Calculated properties

In2GaP3 [I-4m2]
functional: DFT-PBEsol
formation enthalpy: -0.2 eV atom⁻¹

Ga2In4AsSb5 [P3m1]
functional: DFT-r2SCAN
formation enthalpy: -0.2 eV atom⁻¹

FeV [Cmmm]
functional: PET-OMat-S (machine-learned potential)
formation enthalpy: -0.1 eV atom⁻¹

FeCo [R-3m]
functional: DFT-PBEsol
formation enthalpy: 0.1 eV atom⁻¹

CdPd2 [P63/mmc]
functional: DFT-PBEsol
remark: doubtful: it includes the strain energy of another functional's geometry
formation enthalpy: -0.1 eV atom⁻¹

KS2VO7 [P1]
functional: PBE+U
formation enthalpy: -2.1 eV atom⁻¹

Al4TeSe2S [P3m1]
functional: PET-OMat-S+D3(BJ) (machine-learned potential)
formation enthalpy: -0.6 eV atom⁻¹

FeRbCs2F5 [P4/mbm]
functional: PBE+U
formation enthalpy: -2.8 eV atom⁻¹

ZnCd3Te2Se2 [Pm]
functional: PET-OMAD-S (machine-learned potential)
formation enthalpy: -0.5 eV atom⁻¹

SnGeS2 [R-3m]
functional: DFT-PBEsol
formation enthalpy: -0.4 eV atom⁻¹

BaHfO2 [R3m]
functional: DFT-PBE
formation enthalpy: -2.3 eV atom⁻¹

Al5GaTi6 [C2/m]
functional: DFT (LDA)
remark: doubtful: it includes the strain energy of another functional's geometry
formation enthalpy: -0.5 eV atom⁻¹

Al2CuNi [P4mm]
functional: DFT-r2SCAN
formation enthalpy: -0.3 eV atom⁻¹

CuAuBrI [P3m1]
functional: DFT (LDA)
remark: doubtful: it includes the strain energy of another functional's geometry
formation enthalpy: -0.2 eV atom⁻¹

TaScP2Cl2 [P2/m]
functional: PET-MAD-S 1.6 (machine-learned potential)
remark: doubtful: it includes the strain energy of another functional's geometry
formation enthalpy: -0.9 eV atom⁻¹

SnTaSe4 [P-6m2]
functional: DFT (LDA)
formation enthalpy: -0.4 eV atom⁻¹

In3GaO6 [R-3], R-3 order with 50% unlike pairs
functional: DFT-PBEsol
formation enthalpy: -1.7 eV atom⁻¹

MoTi5C6 [C2/m]
functional: DFT-PBEsol
formation enthalpy: -0.8 eV atom⁻¹

TiGeC2 [P63mc]
functional: PET-OMat-S (machine-learned potential)
formation enthalpy: 0.2 eV atom⁻¹

AlSc5N6 [C2/m]
functional: DFT-PBEsol
formation enthalpy: -1.9 eV atom⁻¹

TaSnTiTe6, ultrathin sheet
functional: SCAN
remark: doubtful: it includes the strain energy of another functional's geometry
formation enthalpy: -0.3 eV atom⁻¹

WTaSe4, ultrathin sheet
functional: MACE-MPA-0 (machine-learned potential)
formation enthalpy: -0.7 eV atom⁻¹

VNbCSi [R3m]
functional: MACE-MPA-0 (machine-learned potential)
formation enthalpy: -0.5 eV atom⁻¹

LuAlO3 [R-3]
functional: DFT-PBE
remark: doubtful: it includes the strain energy of another functional's geometry
formation enthalpy: -3.1 eV atom⁻¹